DFT results

1. diamond(111), with one H on each top C atom, after replacing 18.3 H per nm² by F, removal of one surface atom as CF2(g), 0.88 nm² supercell: r²SCAN+rVV10 (remark: not checked against measurements; an upper bound) removal energy (at the easiest site found, with any ligands taken from the surface) 7.98 eV
2. zincblende SiGe (F-43m), Co substitutional on Si (CoSi), an ordered alloy, charge -1, spin 1, about Cs symmetry, nucleus: Ge with 1 Co at 2.36 Å and 3 Si at 2.39 to 2.40 Å, 2.36 Å from the atom with the most spin: DD-PBE0 on HSE06 geometries net spin on the atom (in its Voronoi cell) 0.075 electrons
3. hydroxylated bixbyite In2O3(111), with 3.4 bridging OH per nm², surface In atom (bonded to 5 O; 1.5 Å below the adsorbate-free surface's top heavy atom) beside the adsorbed product of the step O-GaMe2* + H2O → O-GaMe(OH)* + CH4 (earlier: GaMe3 binds at O-H and loses Me as CH4), coverage 0.56 per nm²: r²SCAN ΔSCF on r²SCAN+rVV10 geometries (remark: its lab check passed, but had no case like this; its calibration, in a metal, may not carry over; the product may have lower forms) core-level In 3d5/2 binding energy (from the vacuum level of the adsorbate-free surface, calibrated to one measured line) 448.76 eV
4. N(ads) on CoAl(110) with Al/Co termination and 3.3 I(ads) per nm² already present, supercell area of 0.91 nm²: rev-vdW-DF2 shortest bond from adsorbate N to surface Co 1.75 Å, shortest bond from adsorbate N to surface Al 2.04 Å